First-principles data

* monoclinic LiBaInAs$_{2}$ (space group P2/m): HSE ΔE$_{f}$ -0.91 eV atom⁻¹
* TlAcTe2 (space group R3m), element: Tl: r²SCAN+rVV10, harmonic frequency ω of the softest q = 0 optical phonon (r2SCAN with a dispersion correction, imaginary values given as negative) 39 cm⁻¹, highest zone-centre mode frequency from r²SCAN, neglecting LO–TO splitting 113 cm⁻¹, ω$_{min}$ at cell-doubling q-points (r2SCAN, negative if imaginary) 22 cm⁻¹, max. imag. phonon freq. (r2SCAN, listed as negative, 0 if none) 0 cm⁻¹, highest frequency in the r²SCAN phonon dispersion 139 cm⁻¹, r²SCAN mean phonon frequency 71 cm⁻¹